[PBE+U] Gd4PtZn [F-43m]: largest atomic spin magnetic moment = 7.050 μ_B
[PBE+U] K₃Cr₂F₉ [No. 194]: largest atomic spin magnetic moment = 2.890 μ_B
[LDA] CeB6 [Pm-3m]: largest atomic spin magnetic moment = 1.259 μ_B; vs measured: ordered moment 0.7 μB (CaB6 type, for Ce, 1.3 K)
[GGA-PBEsol] ScBiMn₂O₆ [No. 146]: largest atomic spin magnetic moment = 3.919 μ_B
[r²SCAN] Mo₂Co [No. 225] (remark: not the ground state; doubtful): largest atomic spin magnetic moment = 1.242 μ_B
[AM05] SrBaRu₂O₆ [No. 225] (remark: doubtful): largest atomic spin magnetic moment = 0.649 μ_B
[PBE+U] potassium nickel phosphate (KNiPO₄) [No. 33]: largest atomic spin magnetic moment = 1.800 μ_B
[r²SCAN+D3(BJ)] Ba₂OsGaO₆ [No. 225], cell parameters taken from Sr₂OsGaO₆: largest atomic spin magnetic moment = 1.308 μ_B